Computed values

Zr$_{2}$NbRu$_{3}$ in Cmmm was studied in r²SCAN, where its mean Zr Bader volume equals 12.8 Å3, its mean Nb Bader volume equals 13.9 Å3 and its mean Ru Bader volume equals 20.3 Å3.

Within r²SCAN, Sr$_{5}$Pd$_{2}$Ga in I4/mcm is found to have a mean Sr Bader volume of 24.4 Å3, a mean Pd Bader volume of 38.8 Å3 and a mean Ga Bader volume of 61.0 Å3.

Within r²SCAN, Ti$_{5}$Ga$_{2}$C$_{3}$ in R-3m is found to have a mean Ti Bader volume of 9.3 Å3, a mean Ga Bader volume of 22.1 Å3 and a mean C Bader volume of 12.9 Å3.

C$_{15}$H$_{16}$Cl$_{4}$S$_{2}$Sn in C2/c was studied in r²SCAN+rVV10, where its mean Sn Bader volume equals 13.6 Å3, its mean C Bader volume equals 10.5 Å3, its mean H Bader volume equals 6.5 Å3, its mean S Bader volume equals 22.1 Å3 and its mean Cl Bader volume equals 32.2 Å3.